Simulation summary

* rhombohedral GaB4P5 (space group R3m, no. 160), Al_Ga center, substituted fraction x = 1/4: r²SCAN energy of substitution -0.32 eV
* trigonal Pt2Si (space group P31m, no. 157), Pb_Si center (site 1 of 2), substituted fraction x = 1/9: r²SCAN energy of substitution 3.03 eV
* tetragonal Rh2Ti2La (space group I4/mmm, no. 139), Ba_La center, substituted fraction x = 1/5: HSE06 energy of substitution 1.42 eV
* A15 IrMo3, In_Ir center, substituted fraction x = 1/8: HSE06 energy of substitution 1.14 eV
* LiLaPtSn (space group F-43m), Pd substituting for Pt, 1 in 8: HSE06 energy of substitution 0.29 eV
* trigonal NbHf2S3Te3 (space group P3m1, no. 156), Bi_Te center (site 2 of 3), substituted fraction x = 1/12: HSE06+D3(BJ) (remark: doubtful: it includes the strain energy of another functional's geometry) energy of substitution 1.34 eV
* HfTaGe (space group I4/mmm), Zn substituting for Ge, 1 in 10: MACE-MPA-0 (machine-learned potential) energy of substitution 1.43 eV
* cubic Cu3AsS4 (space group P-43m, no. 215), W_As center, substituted fraction x = 1/4: HSE06 energy of substitution -0.66 eV
* rhombohedral PtZnSr3O6 (space group R-3c, no. 167), Mg_Zn center, substituted fraction x = 1/4: PBEsol energy of substitution -2.67 eV
* A15 IrV3 (space group Pm-3n, no. 223), Au_Ir center, substituted fraction x = 1/8: MS1 (remark: doubtful: it includes the strain energy of another functional's geometry) energy of substitution 1.53 eV
* trigonal Sn5S8Se2 (space group P-3m1, no. 164), As_S center (site 3 of 4), substituted fraction x = 1/24: HSE06+D3(BJ) energy of substitution 2.36 eV
* tetragonal CoRu5NbTa (space group P4/mmm, no. 123), Pt_Co center, substituted fraction x = 1/4: PET-OMat-S (machine-learned potential) energy of substitution -1.00 eV
* tetragonal Cu2PtFe (space group I-4m2, no. 119), Pd_Pt center, substituted fraction x = 1/8: PBEsol energy of substitution 0.32 eV
* scheelite-type CaMoO4 (space group I41/a), Fe substituting for Ca, 1 in 4: TM (remark: doubtful: it includes the strain energy of another functional's geometry) energy of substitution 6.13 eV
* monoclinic Al4Ga3BN8 (space group Cm, no. 8), In_Ga center (site 2 of 2), substituted fraction x = 1/12: SevenNet-l3i5 (machine-learned potential) energy of substitution 1.94 eV
* monoclinic AlSc2Si2 (space group C2/m, no. 12), Sb_Si center, substituted fraction x = 1/12: optB86b-vdW (remark: doubtful: it includes the strain energy of another functional's geometry) energy of substitution 0.75 eV